O2 S1 Sb2 [Cc, No. 9]; r²SCAN+rVV10; enthalpy of formation -0.94 eV per atom
Ca3 N6 Th2 Ti2 [I4/mmm, No. 139]; r²SCAN; enthalpy of formation -1.36 eV per atom
PbTiO3 [Fd-3m]; GGA-PBE; enthalpy of formation -2.12 eV per atom [measured: PbTiO3 (distorted CaTiO3 type, P4mm): formation enthalpy = -286.5 kcal/mol (298 K)]
Ge2 Pt1 Rh1 Sc2 [Pnma, No. 62]; r²SCAN; enthalpy of formation -1.04 eV per atom
H3 Mn1 Ni6 [R3, No. 146]; r²SCAN; enthalpy of formation -0.03 eV per atom
Cs1 Na2 Sb1 [P-3m1, No. 164]; r²SCAN+rVV10; enthalpy of formation -0.56 eV per atom
Cl2 S2 [Fdd2, No. 43]; r²SCAN+D4; enthalpy of formation -0.26 eV per atom
Ag3 K1 Li2 S3 [P6_322, No. 182]; r²SCAN+rVV10; enthalpy of formation -0.75 eV per atom
Cs4Bi2MnCl12 [R-3m]; r²SCAN+rVV10; enthalpy of formation -1.86 eV per atom
Br6 Cu1 Ga1 Rb2 [I4/m, No. 87]; r²SCAN+rVV10; enthalpy of formation -1.22 eV per atom
Bi3 K3 Sc2 [Pmmn, No. 59]; r²SCAN; enthalpy of formation -0.64 eV per atom
Al1 O3 Sb1 [R-3, No. 148]; r²SCAN+rVV10; enthalpy of formation -2.41 eV per atom
EuAuAl [Pnma]; r²SCAN; enthalpy of formation -0.73 eV per atom
Pb2YOsO6 [C2/m]; r²SCAN; enthalpy of formation -1.88 eV per atom
Au2 Ca6 Pb1 [Immm, No. 71]; r²SCAN; enthalpy of formation -0.63 eV per atom
C14 LuTc2; r²SCAN; enthalpy of formation -0.28 eV per atom